First-principles data

HSE06@PBE predicts that Mg2Zn2S2SeTe (space group Pm, monoclinic) (1 + 1 superlattice) has a calculated energy gap of 1.8 eV.